Calculated properties

According to DFT-r2SCAN, diffusion of Hf along the Σ11 (113)[1$\bar{1}$0] symmetric tilt GB in fcc Ir (remark: this method missed its lab check) has a substitutional Hf energy relative to the most stable Hf site there of 0.00 eV and an E(Hf_Ir + V_Ir pair) − E(most stable Hf state there) of 0.79 eV.